Simulation summary

TlHClBr (Cm), (010) surface, slab thickness = 7.5 Å | optB88-vdW | VBM depth below vacuum: 6.02 eV
HfZr3Nb (P-1), (010) surface, slab thickness = 14.0 Å | r2SCAN+SOC (remark: doubtful: it includes the strain energy of another functional's geometry) | surface energy per unit area: 1.71 J m-2